Crystal; observed; Functional; Bulk modulus B [GPa]
fcc calcium metal; bulk modulus 17.5 GPa (298 K); r2SCANh; 18